TmTe2 (P4/nmm) / r²SCAN+rVV10 / free-carrier plasma frequency 5.11 eV / rms Fermi velocity ⟨v_F²⟩^(1/2) 13.9 ×10⁵ m/s / ρ·λ 26.7 ×10⁻¹⁶ Ω m² / smallest principal plasma frequency 0.31 eV / largest principal plasma frequency 6.26 eV / ρ0λ along the best axis 17.8 ×10⁻¹⁶ Ω m²
MnZn4Se4S (Imm2) / r2SCAN / hydrostatic pressure coefficient of the energy gap 58.3 meV/GPa / computed ∂Eg/∂(ln V) -3.77 eV / computed volume deformation potential of the minimum direct band gap -3.77 eV / normalized volume derivative of the magnetic moment, (V/M)(dM/dV) 0.13 / B 64.6 GPa
CuFeP2O8 (P2_1/m) / r²SCAN+U / occupation n_2p per O atom 5.0 / occupied O 2p band center relative to the valence band maximum -3.12 eV
KBiS2 (R-3m) / r²SCAN + spin-orbit coupling / spin-orbit-induced spin splitting in the valence band 0.00 meV / coefficient α of the SOC-induced valence-band spin splitting 0.00 eV Å / spin-orbit-induced spin splitting in the conduction band 0.00 meV / conduction-band spin-splitting coefficient α 0.00 eV Å